Simulation summary

According to HSE12, the (010) surface of AgZnGaTe3 [Cm] (10.8 Å film) (remark: doubtful: it includes the strain energy of another functional's geometry) has a surface energy σ of 0.23 J m⁻².

At the r2SCAN-L level, the (010) surface of Pd2NiTe6 [C2/m] (8.0 Å film) (remark: doubtful: it includes the strain energy of another functional's geometry) shows a surface energy σ of 0.49 J m⁻².

At the hybrid DFT (HSE06) level, ZnIn2GeO6 [C2/m] shows a computed largest energy gap near the Fermi level of 2.385 eV and a computed HOMO-LUMO energy gap ΔEHL of 2.385 eV.

At the DFT (PBEsol) level, Fe₅Si (112̄0) [No. 164] (5.9 Å film) shows a work function φ of 5.01 eV.